Task: estimate the r²SCAN result for ScMnOs in Cmcm.
Answer: density ρ 9.92 g/cm³, crystal binding energy relative to isolated atoms 5.50 eV/atom and electronic density of states at the Fermi level N(EF) 0.70 per eV per atom

Task: estimate the PBEsol against the same mixture relaxed again result for CaRhSb in Pnma (compare: mixture).
Answer: formation energy with respect to competing phases (PBEsol) 1 meV atom⁻¹

Task: estimate the r²SCAN result for AlB2-type zirconium diboride(101̄2) surface in P6/mmm.
Answer: work function φ 3.85 eV
Experiment gives ZrB2 (P6/mmm) a work function of 3.67 eV (extrapolated to 0 K; increases linearly with temperature, thermionic emission).

Q: What does r²SCAN+U give for YbCrO₃ (ytterbium chromite) in Pnma?
A: The theoretical minimum direct band gap is 0.19 eV.